First-principles data

ordered Hf0.25Zr0.75O2 in Cmmm / optB88-vdW / calculated bandgap 3.65 eV
CaFCl in P63/mmc, +0.75% strain applied along the [1-100] axis / HSE06@PBE / calculated bandgap 7.16 eV